DFT results

Task: estimate the GW (G0W0@PBE) result for cubic perovskite PbTiO<sub>3</sub> (Pmmm initial structure).
Answer: theoretical band gap 2.82 eV

Task: estimate the PBE0@PBE result for Ge3Si3N8 in P-6 (+3.6% biaxial strain in the (0001) plane, other dimensions held).
Answer: theoretical band gap 4.18 eV